DFT results

CoPdPt2O6 in Cmmm, orthorhombic
functional: r²SCAN+U shifted to the HSE06 gap
refractive index na at 589 nm: 2.91
refractive index n along [010] at λ = 589 nm: 2.97
refractive index nc at 589 nm: 3.18

TbFe3(BO3)4 in R32, rhombohedral
functional: r²SCAN+U
modulus of rigidity: 59.9 GPa
elastic modulus (E): 162 GPa
Poisson's ratio ν: 0.35
D_calc: 4.66 g/cm^3
B: 174 GPa
elastic anisotropy index Aᵁ: 1.7